Computed values

LAK on r²SCAN geometries gives an In atom (with a share of the trapped electrons; neighbours O at 2.11, 2.18, 2.19, 2.44 and 2.58 Å; nearest metal Ga at 2.72 Å; 1.71 Å from the defect) at an O vacancy (charge 0; the missing O was bonded to 2 In and 1 Ga; nearest metals Ga at 1.6 Å, In at 1.7 Å, In at 2.5 Å, In at 3.5 Å and In at 3.5 Å) in amorphous InGaZnO₄ cooled from the melt at 270 K/ps (remark: such values missed their lab check, which had only other elements; a learned potential made the glass) a ¹¹⁵In quadrupole coupling C_Q (eQV_zz/h) of 163 MHz and a quadrupolar asymmetry parameter ηQ of 0.48. LAK on r²SCAN geometries gives an In atom (with a share of the trapped electrons; neighbours O at 2.11, 2.22, 2.23 and 2.42 Å; nearest metal Zn at 2.56 Å; 2.94 Å from the defect) at an O vacancy holding one H (charge -1; as H on metal; the missing O was bonded to 2 In and 2 Zn; nearest metals Zn at 1.5 Å, Zn at 2.1 Å, In at 2.5 Å, In at 2.5 Å and In at 2.9 Å) in amorphous In-Ga-Zn-O (In:Ga:Zn = 2:1:1) (remark: such values missed their lab check, which had only other elements; a learned potential made the glass; it may ionize in a larger cell; metals trap two of the electrons, and in HSE06 such forms are almost never as stable as charge +1; includes a lasting rearrangement of the glass) a ¹¹⁵In quadrupole coupling C_Q (eQV_zz/h) of 377 MHz and a quadrupolar asymmetry parameter ηQ of 0.60. LAK on r²SCAN geometries predicts that an In atom (bonded to 6 O; to 5 O without the defect; 3.36 Å from the defect) at interstitial H (charge -1; as H on metal; nearest metals Zn at 1.6 Å, In at 2.0 Å, Zn at 3.0 Å, Ga at 3.1 Å and Zn at 3.2 Å) in amorphous In-Ga-Zn-O (In:Ga:Zn = 5:1:6) (remark: such values missed their lab check, which had only other elements; a learned potential made the glass; usually not the lowest form at this charge) has a ¹¹⁵In quadrupole coupling C_Q (eQV_zz/h) of 142 MHz. LAK on r²SCAN geometries predicts that an In atom (bonded to 6 O at 2.07 to 2.36 Å) in amorphous In-Ga-Zn oxide (In:Ga:Zn = 3:1:2) (defect-free, quenched sample 4) (remark: such values missed their lab check, which had only other elements; a learned potential made the glass) has a ¹¹⁵In quadrupole coupling C_Q (eQV_zz/h) of -211 MHz.